{"formula": "the reaction AlCl3I* → AlCl2I* + Cl* on Al-terminated γ-TiAl(110)", "xc": "harmonic transition-state theory on RPBE//rev-vdW-DF2", "remark": "only an estimate, as no saddle converged", "log10 of the forward rate constant in s⁻¹ (200 °C)": 4.3, "log10 of the forward rate constant in s⁻¹ (300 °C)": 5.7, "log10 of the forward rate constant in s⁻¹ (400 °C)": 6.6, "log10 of the backward rate constant in s⁻¹ (300 °C, per site at unit coverages)": 2.8}
{"formula": "elementary step *SiClF → *SiCl + *F on the Ni/Si-terminated (010) facet of NiSi in the cell setting with b < a < c", "xc": "harmonic transition-state theory on optB88-vdW//rev-vdW-DF2", "remark": "the same calculation in rev-vdW-DF2 missed its lab check on barriers", "log10 of the forward rate constant in s⁻¹ (200 °C)": 8.5, "log10 of the forward rate constant in s⁻¹ (300 °C)": 9.2, "log10 of the forward rate constant in s⁻¹ (400 °C)": 9.7, "log10 of the backward rate constant in s⁻¹ (300 °C, per site at unit coverages)": 6.4}
{"formula": "reaction HI* + Cl* → HCl* + I* on Ru(0001) precovered with 7.9 Cl per nm²", "case": "slab cell with a surface area of 1.02 nm²", "xc": "harmonic transition-state theory on r²SCAN+rVV10//rev-vdW-DF2", "remark": "the same calculation in rev-vdW-DF2 missed its lab check on clean surfaces' barriers; an adsorbed state may be short-lived; the barrier may be too high, as the path starts above the reactants' lowest state", "log10 of the forward rate constant in s⁻¹ (200 °C, per site at unit coverages)": 2.8, "log10 of the forward rate constant in s⁻¹ (300 °C, per site at unit coverages)": 4.3, "log10 of the forward rate constant in s⁻¹ (400 °C, per site at unit coverages)": 5.3}
{"formula": "reaction Mo(CH3NCH2)(N(CH3)2)3* → Mo(N(CH3)2)3* + CH3NCH2* on Mo(110)", "xc": "harmonic transition-state theory on RPBE//rev-vdW-DF2", "log10 of the forward rate constant in s⁻¹ (200 °C)": 10.3, "log10 of the forward rate constant in s⁻¹ (300 °C)": 10.9, "log10 of the forward rate constant in s⁻¹ (400 °C)": 11.3, "log10 of the backward rate constant in s⁻¹ (300 °C, per site at unit coverages)": -4.3}
{"formula": "reaction Rh(acac)(cod)* → Rh(cod)* + acac* on Rh(111) precovered with 5.1 H per nm²", "case": "1.57 nm² cell, acac: acetylacetonate, cod: 1,5-cyclooctadiene", "xc": "harmonic transition-state theory on rev-vdW-DF2", "remark": "this method missed its lab check on clean surfaces' barriers; DFT didn't follow the whole path; an earlier saddle may be higher; may be too fast, as any rise to the separated fragments isn't counted", "log10 of the forward rate constant in s⁻¹ (200 °C)": 10.1, "log10 of the forward rate constant in s⁻¹ (300 °C)": 10.7, "log10 of the forward rate constant in s⁻¹ (400 °C)": 11.2, "log10 of the reaction probability per collision from the gas (300 °C, if the layer doesn't block it)": 0.0}
{"formula": "the reaction CH3N* → CH3* + N* on Al-terminated RuAl(100)", "xc": "harmonic transition-state theory on r²SCAN+rVV10//rev-vdW-DF2", "remark": "the same calculation in rev-vdW-DF2 missed its lab check on barriers", "log10 of the forward rate constant in s⁻¹ (200 °C)": -5.8, "log10 of the forward rate constant in s⁻¹ (300 °C)": -2.4, "log10 of the forward rate constant in s⁻¹ (400 °C)": 0.0, "log10 of the backward rate constant in s⁻¹ (300 °C, per site at unit coverages)": -6.0}
{"formula": "SiCl2F2_ad → SiClF2_ad + Cl_ad on TiSi2(021) (C49 phase, Si termination, axes b > c > a)", "xc": "harmonic transition-state theory on optB88-vdW//rev-vdW-DF2", "remark": "the same calculation in rev-vdW-DF2 missed its lab check on barriers; the saddle is mainly another motion than the bond's breaking", "log10 of the forward rate constant in s⁻¹ (200 °C)": 6.7, "log10 of the forward rate constant in s⁻¹ (300 °C)": 7.6, "log10 of the forward rate constant in s⁻¹ (400 °C)": 8.3, "log10 of the backward rate constant in s⁻¹ (300 °C, per site at unit coverages)": -1.1, "log10 of the reaction probability per collision from the gas (300 °C)": -5.4}
{"formula": "the reaction CH3CH2CH2* → CH3CHCH2* + H* on Al/Sc-terminated Al3Sc(111)", "xc": "harmonic transition-state theory on r²SCAN+rVV10//rev-vdW-DF2", "remark": "the same calculation in rev-vdW-DF2 missed its lab check on barriers", "log10 of the forward rate constant in s⁻¹ (200 °C)": 5.9, "log10 of the forward rate constant in s⁻¹ (300 °C)": 7.3, "log10 of the forward rate constant in s⁻¹ (400 °C)": 8.3, "log10 of the backward rate constant in s⁻¹ (300 °C, per site at unit coverages)": 6.8}
{"formula": "TaN(10-11) surface reaction CH2NH2* → CHNH2* + H* (ε phase, N-terminated slab)", "xc": "harmonic transition-state theory on RPBE//rev-vdW-DF2", "log10 of the forward rate constant in s⁻¹ (200 °C)": 5.1, "log10 of the forward rate constant in s⁻¹ (300 °C)": 6.4, "log10 of the forward rate constant in s⁻¹ (400 °C)": 7.4, "log10 of the backward rate constant in s⁻¹ (300 °C, per site at unit coverages)": 1.1}
{"formula": "reaction Ti(CH3CH(CH3)O)2* → Ti(CH3CH(CH3)O)(CH3C(CH3)O)* + H* on N/Ti-terminated TiN(100)", "xc": "harmonic transition-state theory on optB88-vdW//rev-vdW-DF2", "remark": "the same calculation in rev-vdW-DF2 missed its lab check on barriers; the barrier may be too low, as DFT didn't follow the whole path", "log10 of the forward rate constant in s⁻¹ (200 °C)": 3.1, "log10 of the forward rate constant in s⁻¹ (300 °C)": 4.8, "log10 of the forward rate constant in s⁻¹ (400 °C)": 6.0}
{"formula": "Br atom transfer from adsorbed SiH2Br2 to the Si-terminated NbSi2(10-12) surface, leaving SiH2Br*", "xc": "harmonic transition-state theory on r²SCAN+rVV10//rev-vdW-DF2", "remark": "the same calculation in rev-vdW-DF2 missed its lab check on barriers; it probably has a faster way to split", "log10 of the forward rate constant in s⁻¹ (200 °C)": 11.5, "log10 of the forward rate constant in s⁻¹ (300 °C)": 11.7, "log10 of the forward rate constant in s⁻¹ (400 °C)": 11.8, "log10 of the backward rate constant in s⁻¹ (300 °C, per site at unit coverages)": 3.7, "log10 of the reaction probability per collision from the gas (300 °C)": 0.0}
{"formula": "splitting of adsorbed SiC into C and Si adatoms on Al/Co-terminated CoAl(110)", "xc": "harmonic transition-state theory on r²SCAN+rVV10//rev-vdW-DF2", "remark": "the same calculation in rev-vdW-DF2 missed its lab check on barriers; the slab's lower magnetic state isn't used", "log10 of the forward rate constant in s⁻¹ (200 °C)": 8.8, "log10 of the forward rate constant in s⁻¹ (300 °C)": 9.5, "log10 of the forward rate constant in s⁻¹ (400 °C)": 10.0, "log10 of the backward rate constant in s⁻¹ (300 °C, per site at unit coverages)": 3.7}